{"formula": "amorphous Ga-Zn oxide (Ga:Zn = 1:2)", "case": "O atom (of those within 4 Å) whose 1s level changes most at an O vacancy holding two H (charge 0)", "xc": "HSE06 on r2SCAN geometries", "remark": "such values missed their lab check; a learned potential made the glass; some sites include a lasting rearrangement of the glass", "mean absolute nuclear quadrupole coupling constant C_Q of oxygen-17 across 7 sites [MHz]": 3.41, "¹⁷O C_Q magnitude (min of 7 sites) [MHz]": 1.90, "7-site maximum of the magnitude of C_Q = eQV_zz/h for O-17 [MHz]": 4.93, "1σ width of the distribution of oxygen-17 quadrupolar coupling (C_Q) magnitudes over 7 sites [MHz]": 1.08}
{"formula": "a-In–Ga–Zn–O with cation ratio In:Ga:Zn = 3:1:1", "case": "O atom (of those within 4 Å) whose 1s level changes most at an O vacancy (charge +2)", "xc": "HSE06 on r2SCAN geometries", "remark": "such values missed their lab check; a learned potential made the glass; some sites aren't minima in HSE06; some sites include a lasting rearrangement of the glass", "¹⁷O NQCC magnitude abs(C_Q), averaged over the 4 sites where it is bonded to 3 In [MHz]": 5.95, "¹⁷O NQCC magnitude abs(C_Q), averaged over the 4 sites where it is bonded to 4 In [MHz]": 2.79, "⟨abs(C_Q)⟩ of ¹⁷O over 5 sites bonded to 1 In, 1 Ga and 1 Zn [MHz]": 4.20}
{"formula": "non-crystalline In-Ga oxide of metal composition In:Ga = 1:1", "case": "hydroxyl's O at interstitial H (charge +1)", "xc": "LAK on r2SCAN geometries", "remark": "such values missed their lab check; a learned potential made the glass; some sites include a lasting rearrangement of the glass", "mean absolute nuclear quadrupole coupling constant C_Q of oxygen-17 across 32 sites [MHz]": 5.63, "¹⁷O C_Q magnitude (min of 32 sites) [MHz]": 1.92, "32-site maximum of the magnitude of C_Q = eQV_zz/h for O-17 [MHz]": 7.08, "1σ width of the distribution of oxygen-17 quadrupolar coupling (C_Q) magnitudes over 32 sites [MHz]": 1.12, "¹⁷O NQCC magnitude abs(C_Q), averaged over the 5 sites where it is bonded to 2 In [MHz]": 5.90, "mean abs(C_Q) of ¹⁷O bonded to 2 In and 1 Ga (9 sites) [MHz]": 5.21}
{"formula": "amorphous In-Ga-Zn oxide (In:Ga:Zn = 1:1:2)", "case": "O atom (of those within 4 Å) whose 1s level changes most at interstitial H (charge -1)", "xc": "HSE06 on r2SCAN geometries", "remark": "such values missed their lab check; a learned potential made the glass; some sites include a lasting rearrangement of the glass; most sites probably have a lower form", "mean absolute nuclear quadrupole coupling constant C_Q of oxygen-17 across 33 sites [MHz]": 3.66, "¹⁷O C_Q magnitude (min of 33 sites) [MHz]": 1.16, "33-site maximum of the magnitude of C_Q = eQV_zz/h for O-17 [MHz]": 5.70, "1σ width of the distribution of oxygen-17 quadrupolar coupling (C_Q) magnitudes over 33 sites [MHz]": 1.31, "mean abs(C_Q) of ¹⁷O bonded to 2 In and 1 Ga (4 sites) [MHz]": 4.45, "⟨abs(C_Q)⟩ of ¹⁷O over 3 sites bonded to 2 In, 1 Ga and 1 Zn [MHz]": 2.51}
{"formula": "non-crystalline Ga-Zn oxide of metal composition Ga:Zn = 5:1", "case": "O atom (of those within 4 Å) whose 1s level changes most at an O vacancy (charge +2)", "xc": "LAK on r2SCAN geometries", "remark": "such values missed their lab check; a learned potential made the glass; some sites include a lasting rearrangement of the glass", "mean absolute nuclear quadrupole coupling constant C_Q of oxygen-17 across 35 sites [MHz]": 5.05, "¹⁷O C_Q magnitude (min of 35 sites) [MHz]": 2.30, "35-site maximum of the magnitude of C_Q = eQV_zz/h for O-17 [MHz]": 7.04, "1σ width of the distribution of oxygen-17 quadrupolar coupling (C_Q) magnitudes over 35 sites [MHz]": 1.29, "mean abs(C_Q) of ¹⁷O bonded to 2 Ga and 1 Zn (6 sites) [MHz]": 5.19, "¹⁷O NQCC magnitude abs(C_Q), averaged over the 20 sites where it is bonded to 3 Ga [MHz]": 5.78}
{"formula": "a-In–Ga–Zn–O with cation ratio In:Ga:Zn = 2:3:1", "case": "O atom (of those within 4 Å) whose 1s level changes most at an O vacancy (charge +2)", "xc": "r2SCAN", "remark": "such values missed their lab check; a learned potential made the glass; some sites include a lasting rearrangement of the glass", "mean absolute nuclear quadrupole coupling constant C_Q of oxygen-17 across 36 sites [MHz]": 4.13, "¹⁷O C_Q magnitude (min of 36 sites) [MHz]": 1.46, "36-site maximum of the magnitude of C_Q = eQV_zz/h for O-17 [MHz]": 6.73, "1σ width of the distribution of oxygen-17 quadrupolar coupling (C_Q) magnitudes over 36 sites [MHz]": 1.42, "mean abs(C_Q) of ¹⁷O bonded to 2 In and 1 Ga (8 sites) [MHz]": 5.40, "⟨abs(C_Q)⟩ of ¹⁷O over 5 sites bonded to 2 In, 1 Ga and 1 Zn [MHz]": 2.77}
{"formula": "am-In2O3", "case": "O atom (of those within 4 Å) whose 1s level changes most at interstitial H (charge -1)", "xc": "HSE06 on r2SCAN geometries", "remark": "such values missed their lab check; a learned potential made the glass; some sites aren't minima in HSE06; some sites include a lasting rearrangement of the glass; most sites probably have a lower form", "mean absolute nuclear quadrupole coupling constant C_Q of oxygen-17 across 28 sites [MHz]": 3.35, "¹⁷O C_Q magnitude (min of 28 sites) [MHz]": 0.98, "28-site maximum of the magnitude of C_Q = eQV_zz/h for O-17 [MHz]": 5.14, "1σ width of the distribution of oxygen-17 quadrupolar coupling (C_Q) magnitudes over 28 sites [MHz]": 1.17, "¹⁷O NQCC magnitude abs(C_Q), averaged over the 10 sites where it is bonded to 3 In [MHz]": 4.50, "¹⁷O NQCC magnitude abs(C_Q), averaged over the 18 sites where it is bonded to 4 In [MHz]": 2.72}